DFT results

At the HSE06 hybrid DFT level, Ni on Si's site in GeSi3 in P-4m2 (an ordered alloy, on the 1c site with 4 Si neighbours at a mean 2.36 Å) (remark: a charge may not be stable; less sure for a partly filled d or f shell; this method missed its lab check) shows a transition level above valence band (+1/0) of 0.02 eV and a transition level below conduction band (+1/0) of 0.89 eV.
At the r²SCAN on HSE06 geometries level, a Li_{Mg}-N_{O} pair in magnesium oxide in Fm3̄m (charge +3, spin 1/2, about Cs symmetry, nucleus: N with 2 O at 1.36 Å, 1 Li at 1.86 Å and 3 Mg at 2.34 to 2.46 Å, part of the defect and with the most spin) shows a quadrupole coupling eQVzz/h of ¹⁴N of 5.00 MHz and a net spin on the atom (in its Voronoi cell) of 0.570 electrons.
According to harmonic transition-state theory on RPBE//rev-vdW-DF2, the reaction Al(N(CH3)2)(dmap)* → Al(N(CH3)2)* + dmap* on Al-terminated Ni2Al3(10-11) (dmap: 1-dimethylamino-2-propoxide) has a log10 of the forward rate constant in s⁻¹ (200 °C) of -7.7, a log10 of the forward rate constant in s⁻¹ (300 °C) of -4.2, a log10 of the forward rate constant in s⁻¹ (400 °C) of -1.7 and a log10 of the backward rate constant in s⁻¹ (300 °C, per site at unit coverages) of -2.8.
According to optB86b-vdW on r²SCAN geometries, Mn_{Ti} in Ti₂CN in I4₁/amd (alloy with ordered site occupancies) has a magnetic moment of Mn of 1.97 μB.
According to rev-vdW-DF2, an ordered monolayer of the carboxylic acid C12H22O2 (R-COOH → RCOO* + H*, R = undec-10-enyl, H* on a surface anion) on clean monoclinic ZrO₂(1̄11) (2.25 molecules/nm², 1 per cell) (remark: this kind of calculation missed its lab check) has a monolayer thickness (from the uncoated surface's top atom to the molecules', not counting H) of 6.8 Å.
At the HSE06 on r²SCAN+rVV10 geometries level, Hf₀.₇₅Zr₀.₂₅O₂ + 3.12 at.% Ca (cation basis), orthorhombic Pbca, antipolar, with 1.56% of O sites empty to balance the dopant charge (stress-free, Hf₂₃Zr₈CaO₆₃ SQS supercell, one configuration) (remark: not checked against measurements) shows a theoretical band gap (counting any defect levels) of 5.5 eV.
According to r2SCAN meta-GGA, an In atom (bonded to 6 O; 3.14 Å from the defect) at interstitial H (charge +1; as a hydroxyl; nearest metals Ga at 2.5 Å, In at 2.6 Å, In at 2.6 Å, In at 2.9 Å and In at 3.1 Å) in amorphous In-Ga-Zn oxide (In:Ga:Zn = 5:1:3) (remark: not checked against measurements; a learned potential made the glass; without the cell's charged background, about 0.2 eV higher per unit of positive charge; with the core hole its sign may differ) has an initial-state In 1s binding-energy shift (relative to its element's mean in the defect-free film) of -0.28 eV and an initial-state In 1s binding-energy shift (relative to the same atom without the defect) of 0.17 eV.
According to RPBE on r²SCAN+rVV10 geometries, a tetragonal P4mm PbZr₀.₅Ti₀.₅O₃(001) slab between two Ir-terminated IrAl(001) contacts held at the same potential (16 cation planes thick, ending in (Zr,Ti)O2 below and PbO above, ordered alloy, CsCl-type IrAl strained to fit the film, abrupt single-domain model, polarized away from the top interface) (remark: the same calculation in HSE06 missed its lab check; the electrode is strained by up to 5.7%; carriers spilled into the film in r2SCAN+rVV10, so barriers and fields reflect a pinned band edge, not the interface) has an electron barrier (interface that the polarization points away from) of 1.17 eV, an electron barrier (interface that the polarization points toward) of -0.24 eV, a hole barrier (interface that the polarization points away from) of 1.34 eV and a hole barrier (interface that the polarization points toward) of 2.75 eV.
According to r²SCAN+rVV10, a zero-bias MIM junction of FE Hf₀.₅Zr₀.₅O₂(001) (Pca2_1) with Mo(110) on both sides (8-cation-plane ordered-alloy film, bcc Mo electrodes strained to the film's in-plane lattice, abrupt monodomain model, P referenced to cubic fluorite, P pointing up (bottom to top), one H interstitial between cation planes 7 and 8 counted from the bottom, 1 per 79 Å², charge-neutral supercell, layers numbered from the interface P points away from) (remark: not checked against measurements) has a defect-induced band shift relative to the Fermi level in cation plane 1 of 0.05 eV, a defect-induced band shift relative to the Fermi level in cation plane 2 of 0.12 eV, a defect-induced band shift relative to the Fermi level in cation plane 3 of 0.19 eV, a defect-induced band shift relative to the Fermi level in cation plane 4 of 0.25 eV, a defect-induced band shift relative to the Fermi level in cation plane 5 of 0.30 eV and a defect-induced band shift relative to the Fermi level in cation plane 6 of 0.32 eV.
According to r²SCAN+rVV10, a Ga atom (bonded to 3 C, and to N of the surface) of intact adsorbed GaMe3 on NH₂/H-terminated Si(100)-(2×1) (one of each per dimer, all NH₂ on the same side of the dimer row) (coverage 0.85 × 10¹⁴ cm⁻²) has a shortest bond length Ga-C of 1.98 Å, a longest bond length Ga-C of 1.99 Å, a bond length Ga-N (to the surface) of 2.15 Å and a height above the adsorbate-free surface's top heavy atom of 1.7 Å.
At the r2SCAN meta-GGA level, an O atom (bonded to 2 Ga and 1 Zn; to 2 Ga without the defect; 3.54 Å from the defect) at interstitial H (charge -1; as H on metal; nearest metals Ga at 1.6 Å, Zn at 2.1 Å, Ga at 2.3 Å, Ga at 2.9 Å and Ga at 3.1 Å) in amorphous Ga-Zn mixed oxide with a molar Ga-to-Zn ratio of 2:1 (remark: such values missed their lab check; a learned potential made the glass; usually not the lowest form at this charge; includes a lasting rearrangement of the glass) shows a quadrupole coupling C_Q of ¹⁷O of 3.52 MHz and a field-gradient asymmetry η of 0.63.
According to HSE06 on r²SCAN+rVV10 geometries, 2L CaCl₂ (CdI₂-type) in antiparallel AbC AcB stacking (site order: bottom to top, uppercase = anion) (remark: not checked against measurements) has a theoretical band gap of 7.1 eV.
According to HSE06 hybrid DFT, a substitutional fluorine impurity (F_O) in an amorphous oxide of Ga and Zn in the atomic ratio 1:2 (4-site average, replaced O surrounded by 1 Ga and 3 Zn) (remark: a learned potential made the glass; not checked against measurements) has a Fermi level, counted upwards from the conduction band minimum, at which the ion takes two electrons and parts into a neutral O vacancy and a distant ion (charge +1) of 0.14 eV.
At the r2SCAN meta-GGA level, an O atom (neighbours Ga at 1.85 Å (which has 3 O), Zn at 1.97 Å (4 O), Zn at 2.02 Å (4 O), Zn at 2.26 Å (5 O); 2.92 Å from the defect) at an O vacancy with one H 3.4 Å away (charge 0; as H on metal; the missing O was bonded to 1 Ga and 3 Zn; the metals nearest to the vacant site are Ga at 1.6 Å, Zn at 1.9 Å, Zn at 2.4 Å, Zn at 2.5 Å and Zn at 3.3 Å) in amorphous Ga-Zn mixed oxide with a molar Ga-to-Zn ratio of 1:5 (remark: a learned potential made the glass; the structure isn't a minimum in HSE06; this form is never the stable one in HSE06) shows a net s spin on the atom (in its PAW sphere) of 0.003 electrons and a net p spin on the atom (in its PAW sphere) of 0.075 electrons.
According to PBEsol on HSE06 geometries, a Mg-on-Si substitution complexed with a vanadium-on-Si substitution in 4H-silicon carbide (4H polytype, charge -2, spin 1/2, on the quasi-cubic site of Si and the quasi-cubic site of Si, about C1 symmetry, nucleus: V with 4 C at 1.85 to 2.01 Å, part of the defect and with the most spin) (remark: not checked against measurements) has a quadrupole coupling eQVzz/h of ⁵¹V of -3.63 MHz.
At the r²SCAN on HSE06 geometries level, a vanadium-on-Si substitution in zincblende Si₀.₅Ge₀.₅ (an ordered alloy, charge -1, spin 1, about Td symmetry, nucleus: Ge with 3 Si at 2.38 to 2.39 Å and 1 V at 2.47 Å, 2.47 Å from the atom with the most spin, mean of 4 alike) shows a net spin on the atom (in its Voronoi cell) of -0.037 electrons.
At the DD-r²SCAN level, a Mg_{C}-S_{C} pair in diamond (carbon) (charge-state-specific ground-state geometry) shows a relaxation volume (charge 0) of 16.1 Å³, a slope of the formation energy with tensile biaxial strain in the (001) plane (charge 0) of -843 meV/%, a slope of the formation energy with tensile strain under uniaxial stress along [110] (charge 0, minimum over orientations) of -538 meV/% and a slope of the formation energy with tensile strain under uniaxial stress along [110] (charge 0, maximum over orientations) of -296 meV/%.
At the HSE06-D3(BJ)//r²SCAN+rVV10 level, the reaction SiH3(NiPr2) → SiH3* + NiPr2* (dissociative adsorption) on bare AlN(10-10) (0.93 nm² cell) (remark: r2SCAN+rVV10 missed its lab check on barriers; a barrierless path may exist; a lower path may exist) shows an activation barrier (from the adsorbed state) of 0.54 eV, a transition-state energy (relative to the separated reactants) of -1.36 eV, a reverse barrier of 1.19 eV and an overall barrier (largest rise from any state to a later one) of 0.54 eV.
According to GGA-PBEsol, polar orthorhombic (Pca21) Hf0.5Zr0.5O2 with Ba on 6.25% of the cation sites and Ta on 12.5% of the cation sites (stress-free, one quasi-random Hf13Zr13Ta4Ba2O64 cell, uniform polarization reversal with oxygen crossing the cation planes, through Pbcm) (remark: not checked against measurements) has a switching barrier of 88.2 meV per formula unit, an energy of the reversed state relative to the start, with the dopants left in place of 2.7 meV per formula unit and a spontaneous polarization (half the charge switched along c) of 64.0 μC/cm².
At the r2SCAN meta-GGA level, an O atom (bonded to 2 Ga and 1 Zn at 1.87 to 1.93 Å) in amorphous In-Ga-Zn oxide (In:Ga:Zn = 1:2:1) (defect-free, quenched sample 7) (remark: such values missed their lab check; a learned potential made the glass) shows a quadrupole coupling C_Q of ¹⁷O of 4.82 MHz and a field-gradient asymmetry η of 0.59.
According to HSE06 hybrid DFT, a Si_{Al}-Va_{Al} pair in B3 aluminum arsenide (charge-state-specific ground-state geometry) (remark: the spin is unsure; not checked against measurements) has a transition level above the valence band top at a hydrostatic volume change of -1.5% (0/-1) of 0.771 eV, a transition level above the valence band top at a hydrostatic volume change of +1.5% (0/-1) of 0.805 eV, a transition level above the valence band top at +2% biaxial strain in the (001) plane in the most favourable orientation (0/-1) of 0.725 eV, a transition level above the valence band top at -1% strain under uniaxial stress along [110] in the most favourable orientation (0/-1) of 0.711 eV and a transition level above the valence band top at +1% strain under uniaxial stress along [110] in the most favourable orientation (0/-1) of 0.780 eV.
At the r²SCAN+rVV10//rev-vdW-DF2 level, Al(C2H5)F adsorbed on Al-terminated NiAl(100) (remark: the same calculation in rev-vdW-DF2 missed its lab check) shows a formation energy (against Al(s), CH4(g), HF(g) and H2(g)) of -1.60 eV.
At the r²SCAN on HSE06 geometries level, Rh_{Sn} in tetragonal rutile tin dioxide (charge +1, spin 1, about D2h symmetry, nucleus: Sn with 6 O at 2.06 to 2.08 Å, 5.87 Å from the atom with the most spin, mean of 4 alike) (remark: the isotropic part lacks core polarization) shows an isotropic ¹¹⁹Sn hyperfine coupling a of 4.82 MHz and an axial ¹¹⁹Sn hyperfine coupling b (A∥ = a + 2b) of -0.45 MHz.
At the LAK ΔSCF on r²SCAN geometries level, a Ga atom (neighbours O at 1.83, 1.89 and 1.90 Å; H at 1.53 Å; nearest metal Ga at 2.88 Å; 1.53 Å from the defect) at interstitial H (charge -1; as H on metal; nearest metals Ga at 1.5 Å, In at 2.5 Å, Ga at 2.6 Å, Ga at 3.1 Å and In at 3.4 Å) in amorphous In-Ga mixed oxide with a molar In-to-Ga ratio of 2:1 (remark: not checked against measurements; a learned potential made the glass; usually not the lowest form at this charge; includes a lasting rearrangement of the glass; without the cell's charged background, about 0.2 eV higher per unit of positive charge) shows a core-level Ga 2p binding-energy shift (relative to its element's mean in the defect-free film) of 0.00 eV.